- Cs7Li2Si2O8 [P-1], (110) surface: GGA-PBE specific surface energy 0.08 J/m²
- BiBr3 [C2/m], (001) surface: r²SCAN+D4 ionisation energy 7.39 eV